First-principles data

MgHgBe₂Te₄ in P3m1, trigonal by DFT-PBEsol → calculated bandgap energy 0.80 eV